1. tetragonal Ru4NbTa3 (P4/mmm): MACE-MPA-0 (machine-learned potential) single-crystal elastic constant C44 43.91 GPa, Poisson's ratio (Hill) 0.357
2. tetragonal Pt8V (I4/mmm): MEAM (force field) single-crystal elastic constant C44 90.93 GPa, Poisson's ratio (Hill) 0.368, polycrystalline P-wave velocity 4.434 km/s, vt (polycrystal) 2.026 km/s, Debye temperature from elastic constants 276.6 K
3. tetragonal PdCo2Fe3 (P4/mmm): PET-OMat-S (machine-learned potential) single-crystal elastic constant C44 99.87 GPa, Poisson's ratio (Hill) 0.325, polycrystalline P-wave velocity 5.477 km/s, vt (polycrystal) 2.788 km/s, Debye temperature from elastic constants 403.2 K
4. tetragonal Rh3MnHf4 (P4/mmm): MACE-MPA-0 (machine-learned potential) single-crystal elastic constant C44 59.62 GPa, Poisson's ratio (Hill) 0.354, polycrystalline P-wave velocity 4.185 km/s, vt (polycrystal) 1.988 km/s, Debye temperature from elastic constants 258.8 K
5. Hf4SnC2Se (P-6m2): PET-OMat-S (machine-learned potential) single-crystal elastic constant C44 103.4 GPa, Poisson's ratio (Hill) 0.235, polycrystalline P-wave velocity 4.811 km/s, vt (polycrystal) 2.830 km/s, Debye temperature from elastic constants 364.7 K
6. Y2Ag2Sn (P4/mbm): PET-OMat-S (machine-learned potential) single-crystal elastic constant C44 30.10 GPa, Poisson's ratio (Hill) 0.333, polycrystalline P-wave velocity 3.796 km/s, vt (polycrystal) 1.901 km/s, Debye temperature from elastic constants 219.8 K
7. hexagonal Ir3HfCa2 (P63/mmc): PET-OMat-S (machine-learned potential) single-crystal elastic constant C44 30.58 GPa, Poisson's ratio (Hill) 0.336, polycrystalline P-wave velocity 4.075 km/s, vt (polycrystal) 2.025 km/s, Debye temperature from elastic constants 251.1 K
8. ferroelectric LiTaO3 (R3c): PBEsol single-crystal elastic constant C44 97.94 GPa, Poisson's ratio (Hill) 0.219, polycrystalline P-wave velocity 5.846 km/s, vt (polycrystal) 3.507 km/s, Debye temperature from elastic constants 527.1 K [measured: C44 96 GPa (single crystal, 298 K, constant field), Poisson's ratio 0.207 (trigonal, 298 K, Hill average of single-crystal elastic constants), longitudinal speed of sound 6.2 km/s (single crystal), transverse speed of sound 3.6 km/s, Debye temperature 452 K (diffraction, tantalum-rich crystal, X-ray Debye-Waller factor)]
9. tetragonal GaPd2Y2 (P4/mbm): PBEsol single-crystal elastic constant C44 45.82 GPa, Poisson's ratio (Hill) 0.364, polycrystalline P-wave velocity 4.232 km/s, vt (polycrystal) 1.959 km/s, Debye temperature from elastic constants 240.5 K
10. Cr8Rh (I4/mmm): PET-OMat-S (machine-learned potential) single-crystal elastic constant C44 74.97 GPa, Poisson's ratio (Hill) 0.320, polycrystalline P-wave velocity 6.350 km/s, vt (polycrystal) 3.268 km/s, Debye temperature from elastic constants 476.5 K
11. Fe2CoPtNi2 (P4mm): MACE-MPA-0 (machine-learned potential) single-crystal elastic constant C44 106.0 GPa, Poisson's ratio (Hill) 0.329, polycrystalline P-wave velocity 5.116 km/s, vt (polycrystal) 2.583 km/s, Debye temperature from elastic constants 374.3 K
12. rhombohedral Cu2Pt2Co (R-3m): MACE-MPA-0 (machine-learned potential) single-crystal elastic constant C44 69.62 GPa, Poisson's ratio (Hill) 0.321, polycrystalline P-wave velocity 4.696 km/s, vt (polycrystal) 2.410 km/s, Debye temperature from elastic constants 336.1 K
13. tetragonal Sn3RuLa (I4mm): PET-OMat-S (machine-learned potential) single-crystal elastic constant C44 19.71 GPa, Poisson's ratio (Hill) 0.350, polycrystalline P-wave velocity 3.685 km/s, vt (polycrystal) 1.769 km/s, Debye temperature from elastic constants 200.6 K
14. rhombohedral SrBaSbI (R3m): SevenNet-0 (machine-learned potential) single-crystal elastic constant C44 12.21 GPa, Poisson's ratio (Hill) 0.314, polycrystalline P-wave velocity 3.259 km/s, vt (polycrystal) 1.697 km/s, Debye temperature from elastic constants 160.8 K
15. Sc2TeSe (R-3m): PET-OMAD-S (machine-learned potential) single-crystal elastic constant C44 61.94 GPa, Poisson's ratio (Hill) 0.266, polycrystalline P-wave velocity 4.882 km/s, vt (polycrystal) 2.758 km/s, Debye temperature from elastic constants 326.1 K
16. trigonal MgKSbCl6 (P312): PET-OMAD-S+D3(BJ) (machine-learned potential) single-crystal elastic constant C44 9.36 GPa, Poisson's ratio (Hill) 0.347, polycrystalline P-wave velocity 3.345 km/s, vt (polycrystal) 1.620 km/s, Debye temperature from elastic constants 180.0 K